{"compound": "COTe", "space_group": "R3m", "system": "+1% uniaxial strain along [11-20]", "method": "rVV10", "E_strain [meV atom⁻¹]": 0.081, "σ (uniaxial, tension positive) [GPa]": 0.099}
{"compound": "Ti2Ir", "space_group": "Fd-3m", "system": "+2.4% biaxial strain in the (111) plane, other dimensions held", "method": "PET-OMAD-S (machine-learned potential)", "E_strain [meV atom⁻¹]": 20.60, "avg. in-plane stress (+ = tension) [GPa]": 8.152}
{"compound": "SrCu2O2", "space_group": "I4_1/amd", "system": "+1% biaxial strain in the (001) plane", "method": "rigid-ion Morse (force field)", "remark": "doubtful: it relaxed to a cell whose proportions differ from the given one's by over 8%", "E_strain [meV atom⁻¹]": 0.778, "avg. in-plane stress (+ = tension) [GPa]": 0.891}
{"compound": "AgPtAu6", "space_group": "I4/mmm", "system": "+2.25% biaxial strain in the (110) plane", "method": "EAM (force field)", "E_strain [meV atom⁻¹]": 8.918, "avg. in-plane stress (+ = tension) [GPa]": 3.786}
{"compound": "Fe5Co2Pt2Ni", "space_group": "P4mm", "system": "+2.4% biaxial strain in the (100) plane", "method": "SevenNet-l3i5 (machine-learned potential)", "E_strain [meV atom⁻¹]": 7.819, "avg. in-plane stress (+ = tension) [GPa]": 4.505}
{"compound": "rubidium lithium molybdate", "space_group": "P31c", "system": "+1% biaxial strain in the (0001) plane, other dimensions held", "method": "MACE-MPA-0+D3(BJ) (machine-learned potential)", "E_strain [meV atom⁻¹]": 0.786, "avg. in-plane stress (+ = tension) [GPa]": 0.675}
{"compound": "Sc8Fe3RuPd4", "space_group": "I4/mmm", "system": "+0.5% uniaxial strain along [001]", "method": "PET-OMat-S (machine-learned potential)", "E_strain [meV atom⁻¹]": 0.130, "σ (uniaxial, tension positive) [GPa]": 0.491}
{"compound": "AuCoO2", "space_group": "P6_3/mmc", "system": "-1.5% uniaxial strain along [0001]", "method": "MS-PBEl", "E_strain [meV atom⁻¹]": 2.853, "σ (uniaxial, tension positive) [GPa]": -5.440}
{"compound": "La4As2SSe2", "space_group": "C2/m", "system": "-1% uniaxial strain along [010]", "method": "CHGNet 0.3.0 (machine-learned potential)", "E_strain [meV atom⁻¹]": 0.451, "σ (uniaxial, tension positive) [GPa]": -0.478}
{"compound": "C5H5ClIN", "space_group": "P2_1/m", "system": "-0.75% uniaxial strain along [001]", "method": "MACE-MPA-0+D3(BJ) (machine-learned potential)", "remark": "doubtful: it relaxed to a cell whose proportions differ from the given one's by over 8%", "E_strain [meV atom⁻¹]": 0.075, "σ (uniaxial, tension positive) [GPa]": -0.211}
{"compound": "HfTa", "space_group": "Pm-3m", "system": "-1.5% biaxial strain in the (001) plane", "method": "DFT (LDA)", "remark": "doubtful", "E_strain [meV atom⁻¹]": 3.437}
{"compound": "In5Ga3As5Sb3", "space_group": "R3m", "system": "+1.2% biaxial strain in the (0001) plane", "method": "DFT-PBEsol", "E_strain [meV atom⁻¹]": 2.505, "avg. in-plane stress (+ = tension) [GPa]": 1.210}
{"compound": "2H beta-gallium(II) selenide", "system": "+2% uniaxial strain along [11-20], other dimensions held", "method": "MACE-MPA-0+D3(BJ) (machine-learned potential)", "E_strain [meV atom⁻¹]": 2.700, "σ (uniaxial, tension positive) [GPa]": 1.701}
{"compound": "wolframite-type nickel(II) tungstate", "system": "+3% uniaxial strain along [010]", "method": "PET-OMat-S (machine-learned potential)", "E_strain [meV atom⁻¹]": 5.233, "σ (uniaxial, tension positive) [GPa]": 4.899}
{"compound": "ordered Hf0.5Zr0.5O2", "space_group": "I4_1/a", "system": "+0.5% biaxial strain in the (001) plane", "method": "MACE-MPA-0 (machine-learned potential)", "E_strain [meV atom⁻¹]": 0.959, "avg. in-plane stress (+ = tension) [GPa]": 2.649}
{"compound": "HfZrS2Te2", "system": "nanosheet, +1% uniaxial strain in its plane, at right angles to a shortest lattice vector", "method": "CHGNet 0.3.0 (machine-learned potential)", "E_strain [meV atom⁻¹]": 0.248, "σ2D (uniaxial, tensile positive) [N/m]": 0.193}